Computed values

chalcopyrite copper indium telluride | r2SCAN+rVV10 | VBM-referenced center of mass of the occupied Te 5s partial DOS: -11.73 eV | number of electrons in occupied 5p states per Te atom: 4.5 | VBM-referenced center of mass of the occupied Te 5p partial DOS: -3.29 eV
InGa2Al in P4/mmm | DFT-r2SCAN | R(450 nm): 93 % | R(550 nm): 93 % | R(633 nm): 93 % | R(650 nm): 92 %
GdTi6Sn4 in R-3m | DFT-r2SCAN | PDOS(EF) of gadolinium 5d orbitals per eV per atom of Gd: 0.63 | PDOS(EF) of gadolinium 4f orbitals per eV per atom of Gd: 0.023 | PDOS(EF) of titanium 3d orbitals per eV per atom of Ti: 0.80 | PDOS(EF) of tin 5s orbitals per eV per atom of Sn: 0.011 | PDOS(EF) of tin 5p orbitals per eV per atom of Sn: 0.12
LiBiNiF6 in P42nm | r2SCAN+U | energy above the convex hull: 69 meV atom⁻¹ | mass density: 5.46 g/cc | spin-orbit-corrected formation energy per atom: -2.510 eV/atom
Sc3ZrAu4 in R-3m | DFT-r2SCAN | real relative permittivity (n² − k²) at 633 nm: -3.5 | imaginary permittivity ε″ at 633 nm: 6.7
MgNiPtGa in I-4m2 | DFT-r2SCAN | Vzz at the Mg nucleus: -0.69 ×10²¹ V/m² | asymmetry parameter of the electric field gradient at Mg: 0.00 | magnitude of CQ(Mg): 3.34 MHz | highest Mg NQR frequency: 1.00 MHz | Vzz at the Ni nucleus: 0.40 ×10²¹ V/m² | asymmetry parameter of the electric field gradient at Ni: 0.00
Sc6PdGe2 in P-62m | DFT-r2SCAN | magnetization: 0.19 T | Fermi-level spin polarization: 78 %
Rb2NaNpO4 in P2/m | DFT-r2SCAN | site-resolved magnetic moment (Np): 1.73 Bohr magnetons